r²SCAN ΔSCF on r²SCAN+rVV10 geometries predicts that an F atom (bonded to C; one of 3 alike) of intact adsorbed CF3COOH on fluorinated monoclinic HfO2(-111) with a surface F density of 18.3 × 10¹⁴ cm⁻² (coverage 0.76 per nm²) (remark: its lab check passed, but had no case like this; the surface is metastable, as it has a lower form; a bond of the surface opens) has a F 1s binding energy (referenced to the vacuum level of the adsorbate-free surface, calibrated to one measured line) of 694.49 eV.